First-principles data

Within HSE06 hybrid DFT, ordered Sn0.25Ge0.375Si0.375 (P3m1, No. 156) is found to have a calculated energy separation between the highest filled and lowest empty states of 0.087 eV.
A neutral vacancy on the Nb sublattice in ordered Ta0.5Nb0.5P (Imm2, No. 44) (simulation box of 36 atoms) was studied in DFT (PBE), where its calculated energy separation between the highest filled and lowest empty states equals 0.000 eV.
Within DFT (PBEsol), Ge substituting for As (next to 1 Ga and 3 In) in InGaAs2 (P3m1) (1 in 18) is found to have a calculated energy separation between the highest filled and lowest empty states of 0.000 eV.
An In atom occupying a Tl lattice site in Mo3 Se3 Tl1 (P63/m, No. 176) (1 out of 4) was studied in r2SCAN meta-GGA, where its calculated energy separation between the highest filled and lowest empty states equals 0.000 eV.
A Sn atom occupying a Sb lattice site in In3 P2 Sb1 (P3m1, No. 156) (1 out of 4) was studied in WC, where its calculated energy separation between the highest filled and lowest empty states equals 0.000 eV.
A neutral vacancy on the O sublattice (next to 3 Mn) in Mn3 O8 Zn2 (P63mc, No. 186) (simulation box of 26 atoms) was studied in HSE03, where its calculated energy separation between the highest filled and lowest empty states equals 0.659 eV, its total magnetic moment per cell equals 18 μ_B and its highest spin moment of any atom equals 2.975 μ_B.
A neutral vacancy on the In sublattice in Al2 Ga1 In1 N4 (P-42m, No. 111) (simulation box of 64 atoms) was studied in HSE06 hybrid DFT, where its calculated energy separation between the highest filled and lowest empty states equals 1.116 eV, its total magnetic moment per cell equals 3 μ_B and its highest spin moment of any atom equals 0.515 μ_B.
A neutral vacancy on the O sublattice in K1 O3 Pd2 (R-3m, No. 166) (simulation box of 24 atoms) was studied in DFT (PBE), where its calculated energy separation between the highest filled and lowest empty states equals 0.052 eV.